DFT results

Within r2SCAN-D4//ωB97X-D3(BJ), the gas-phase addition reaction of MoO$_2$Br$_2$ with SiH$_2$Cl$_2$ giving MoO(SiH$_2$ClO)Br$_2$Cl (remark: not checked against measurements) is found to have an enthalpy of activation at 298 K (singlet pathway, from separated reactants) of 64.6 kJ mol⁻¹.
Within PBE0-D3(BJ), the gas-phase reaction Ge(NEtMe)4 → Ge(NHMe)(NEtMe)3 + C2H4 (remark: not checked against measurements) is found to have a ΔH‡_298K for a single step of 269.1 kJ mol⁻¹ and a one-step entropy change on activation at 298 K and 1 bar of 11 J/(mol K).
the gas-phase reaction HMe-amd → CH3NC(CH3)NCH2 + H2 (HMe-amd: N,N'-dimethylacetamidine) was studied in optB88-vdW//PBE0-D3(BJ) (remark: the same calculation in ωB97M-V missed its lab check on main-group barriers), where its activation enthalpy ΔH‡ at 298 K, one step equals 272.7 kJ mol⁻¹.
the gas-phase reaction Hf(MeCp)2(CH3)2 + HOSiH2OSiH2OH → Hf(OSiH2OSiH2OH)(MeCp)(CH3)2 + MeCpH (second reactant: a molecular model of a pair of neighbouring silanols; surface modeled: silica; MeCpH: 1-methylcyclopentadiene) was studied in r2SCAN-D4//ωB97X-D3(BJ) (remark: not checked against measurements; a proton relay through the neighboring OH wasn't searched, and can be far lower; another of the model's groups binds in the highest saddle, which may lie too low; part of the path wasn't followed, so the barrier may be higher), where its enthalpy of activation at 298 K (singlet pathway, from separated reactants) equals 27.6 kJ mol⁻¹.
Within r2SCAN-D4//ωB97M-V, the gas-phase reaction Se(NMe2)2 + NH3 → Se(NH2)(NMe2) + HNMe2 (remark: not checked against measurements; the barrier from the reactants' complex may be much higher) is found to have a one-step activation enthalpy at 298 K relative to the separated reactants of 116.6 kJ mol⁻¹.
Within PBE0-D3(BJ), the gas-phase reaction RhCl3 + SiH4 → RhHCl2 + SiH3Cl (remark: not checked against measurements; a ground state's spin is unsure; the reactants first form a complex; the products need a change of spin; a lower saddle may have been missed; oxidative addition wasn't searched) is found to have a one-step activation enthalpy at 298 K relative to the separated reactants of -60.7 kJ mol⁻¹ and a ΔS^‡ of the elementary step at 298 K and 1 bar, vs. separated reactants of -157 J/(mol K).
Within ωB97M-V//PBE0-D3(BJ), the gas-phase reaction GeH3Ph → GeH2 + C6H6 (remark: not checked against measurements) is found to have a ΔH‡_298K for a single step of 239.4 kJ mol⁻¹, a one-step free-energy barrier, ΔG‡, at T = 298 K and p = 1 bar of 241 kJ mol⁻¹, a one-step free-energy barrier, ΔG‡, at T = 500 K and p = 1 bar of 242 kJ mol⁻¹ and a one-step free-energy barrier, ΔG‡, at T = 700 K and p = 1 bar of 242 kJ mol⁻¹.
the oxidative addition reaction RhCl(PF₃) + H₂O → RhH(OH)Cl(PF₃) in the gas phase was studied in PBE0-D3(BJ)//ωB97X-D3(BJ) (remark: the same calculation in ωB97M-V missed its lab check on activation energies), where its enthalpy of activation at 298 K (singlet pathway, from separated reactants) equals 22.7 kJ mol⁻¹.
the gas-phase reaction cyclo[C(CH(CH3)2)CH2CH2C(CH3)CHCH] → cyclo[C(C(CH3)2)CH2CHC(CH3)CHCH] + H2 was studied in r2SCAN+rVV10//PBE0-D3(BJ) (remark: the same calculation in ωB97M-V missed its lab check on main-group barriers), where its activation enthalpy ΔH‡ at 298 K, one step equals 404.2 kJ mol⁻¹.
Within PBE0-D3(BJ), the gas-phase reaction AlH2(CH2CHCH2) → AlH + CH3CHCH2 (remark: the same calculation in ωB97M-V missed its lab check on main-group barriers; the saddle lies below the separated products) is found to have an activation enthalpy ΔH‡ at 298 K, one step of 111.6 kJ mol⁻¹ and an activation entropy of an individual reaction step at 298 K and 1 bar of -8 J/(mol K).
the gas-phase reaction Zr(NEt2)4 + H2O → Zr(NEt2)3(OH) + HNEt2 was studied in ωB97M(2)//PBE0-D3(BJ) (remark: not checked against measurements; the reactants first form a complex; the barrier from the reactants' complex may be much higher), where its one-step activation enthalpy at 298 K relative to the separated reactants equals -20.2 kJ mol⁻¹.
Within PBE0-D3(BJ)//ωB97X-D3(BJ), the exchange reaction SiBr₄(g) + AlCl₃(g) → SiBr₃Cl(g) + AlBrCl₂(g) (remark: not checked against measurements) is found to have an enthalpy of activation at 298 K (singlet pathway, from separated reactants) of 47.3 kJ mol⁻¹.
Within PW6B95-D3(BJ)//ωB97X-D3(BJ), the abstraction reaction GaF$_3$ + H → GaF$_2$ + HF in the gas phase (remark: the same calculation in ωB97M-V missed its lab check on activation energies) is found to have a doublet TS enthalpy relative to isolated reactants (T = 298 K) of 18.9 kJ mol⁻¹.
Within CCSD(T)//PBE0-D3(BJ), the gas-phase reaction SiMe3(NMe2) + NH3 → SiMe3(NH2) + HNMe2 (remark: not checked against measurements; the barrier from the reactants' complex may be much higher) is found to have a one-step activation enthalpy at 298 K relative to the separated reactants of 133.3 kJ mol⁻¹.
Within PW6B95-D3(BJ)//ωB97X-D3(BJ), the gas-phase reaction MoOF4 + SiH(NH2)3 → MoH(OSi(NH2)3)F4 (second reactant: a molecular model of a hydride on nitride; surface modeled: silicon nitride) (remark: not checked against measurements; another of the model's groups binds in the highest saddle, which may lie too low) is found to have an enthalpy of activation at 298 K (singlet pathway, from separated reactants) of 45.2 kJ mol⁻¹.
Within PBE0-D3(BJ), the gas-phase reaction GaH2(NEtMe) → GaH3 + MeN=CHMe (remark: not checked against measurements) is found to have a ΔH‡_298K for a single step of 140.1 kJ mol⁻¹ and a one-step entropy change on activation at 298 K and 1 bar of -10 J/(mol K).
the gas-phase ligand exchange Si(CH3)3(N(CH3)2) + Zn(C2H5)2 → Si(CH2CH3)(CH3)2(N(CH3)2) + Zn(C2H5)(CH3) was studied in PBE0-D3(BJ)//ωB97X-D3(BJ) (remark: not checked against measurements), where its enthalpy of activation at 298 K (singlet pathway, from separated reactants) equals 146.8 kJ mol⁻¹.
the gas-phase silylation Cu(P(CH3)3)Cp + SiH4 → Cu(P(CH3)3)(SiH3) + CpH was studied in PW6B95-D3(BJ)//ωB97X-D3(BJ) (remark: not checked against measurements), where its enthalpy of activation at 298 K (singlet pathway, from separated reactants) equals 116.6 kJ mol⁻¹.
the gas-phase formation of Ga(HCOO)(CH$_3$)$_2$ and CH$_4$ from Ga(CH$_3$)$_3$ and HCOOH by protonolysis was studied in r2SCAN-D4//ωB97X-D3(BJ) (remark: the same calculation in ωB97M-V missed its lab check on activation energies), where its enthalpy of activation at 298 K (singlet pathway, from separated reactants) equals -49.0 kJ mol⁻¹.
the gas-phase reaction InH2(NiPr2) → InH3 + iPrN=CMe2 was studied in r2SCAN-D4//PBE0-D3(BJ) (remark: not checked against measurements), where its ΔH‡_298K for a single step equals 104.1 kJ mol⁻¹.
Within ωB97M-V//ωB97X-D3(BJ), the gas-phase ligand exchange SiCl(CH3)3 + BH3 → SiHCl(CH3)2 + BH2CH3 (remark: not checked against measurements) is found to have an enthalpy of activation at 298 K (singlet pathway, from separated reactants) of 50.7 kJ mol⁻¹.
Within ωB97M-V//ωB97X-D3(BJ), the exchange reaction AlH(CH$_3$)$_2$(g) + Si$_2$H$_6$(g) → AlH$_2$(CH$_3$)(g) + CH$_3$SiH$_2$SiH$_3$(g) (remark: not checked against measurements) is found to have an enthalpy of activation at 298 K (singlet pathway, from separated reactants) of 87.3 kJ mol⁻¹.
Within r2SCAN-D4//PBE0-D3(BJ), the gas-phase reaction SbH2(OMe) → SbH + MeOH (remark: not checked against measurements; the products need a change of spin) is found to have a ΔH‡_298K for a single step of 182.3 kJ mol⁻¹.
Within CCSD(T)//PBE0-D3(BJ), the gas-phase reaction TeI2 + H2O → TeI(OH) + HI (remark: not checked against measurements; the barrier from the reactants' complex may be much higher) is found to have a one-step activation enthalpy at 298 K relative to the separated reactants of 150.4 kJ mol⁻¹.
the gas-phase reaction Rh(allyl)(C2H4)2 + H2 → RhH(C2H4)2 + propene was studied in CCSD(T)//PBE0-D3(BJ) (remark: not checked against measurements; the saddle lies below the separated products; oxidative addition wasn't searched), where its one-step activation enthalpy at 298 K relative to the separated reactants equals 40.4 kJ mol⁻¹.
Within r2SCAN-D4//ωB97X-D3(BJ), the gas-phase reaction Mo(CO)5 + Si(OH)(NH2)3 → MoH(OSi(NH2)3)(CO)5 (second reactant: a molecular model of a silanol on nitride; surface modeled: silicon nitride) (remark: not checked against measurements) is found to have an enthalpy of activation at 298 K (singlet pathway, from separated reactants) of 70.0 kJ mol⁻¹.
the gas-phase reaction Al(dmap)Cl2 → Al(CH3)Cl2 + CH3N(CH3)CH2CHO (dmap: 1-dimethylamino-2-propoxide) was studied in optB88-vdW//PBE0-D3(BJ) (remark: the same calculation in ωB97M-V missed its lab check on main-group barriers; the saddle lies below the separated products), where its activation enthalpy ΔH‡ at 298 K, one step equals 261.4 kJ mol⁻¹.
Within CCSD(T)//PBE0-D3(BJ), the gas-phase reaction RhCp(C2H4)2 + NH3 → Rh(NH2)(C2H4)2 + CpH (remark: not checked against measurements; the saddle lies below the separated products; the barrier from the reactants' complex may be much higher) is found to have a one-step activation enthalpy at 298 K relative to the separated reactants of 168.5 kJ mol⁻¹.
the gas-phase reaction WO2Br2 + SiH4 → WO2HBr + SiH3Br was studied in ωB97M(2)//PBE0-D3(BJ) (remark: not checked against measurements), where its one-step activation enthalpy at 298 K relative to the separated reactants equals 108.4 kJ mol⁻¹.
the gas-phase reaction CH2C(OH)CHCO → CH2CCCO + H2O was studied in r2SCAN+rVV10//PBE0-D3(BJ) (remark: the same calculation in ωB97M-V missed its lab check on main-group barriers), where its activation enthalpy ΔH‡ at 298 K, one step equals 241.2 kJ mol⁻¹.
Within PBE0-D3(BJ), the gas-phase reaction GeH3(NH2) → GeH2 + NH3 (remark: not checked against measurements) is found to have a ΔH‡_298K for a single step of 226.8 kJ mol⁻¹ and a one-step entropy change on activation at 298 K and 1 bar of 3 J/(mol K).
the gas-phase reaction LaMe3 + NH3 → LaMe2(NH2) + CH4 was studied in ωB97M-V//PBE0-D3(BJ) (remark: not checked against measurements; the reactants first form a complex; the barrier from the reactants' complex may be much higher), where its one-step activation enthalpy at 298 K relative to the separated reactants equals -42.9 kJ mol⁻¹, its Gibbs free energy of activation at 298 K and 1 bar (one step, relative to separated reactants) equals 1 kJ mol⁻¹, its Gibbs free energy of activation at 500 K and 1 bar (one step, relative to separated reactants) equals 31 kJ mol⁻¹ and its Gibbs free energy of activation at 700 K and 1 bar (one step, relative to separated reactants) equals 61 kJ mol⁻¹.